Compound	Symmetry	System	Method	ΔR between polarizations at 633 nm [points]
cubic AgSe	No. 216	wavelength: 633, thickness: 10	DFT (r2SCAN)	0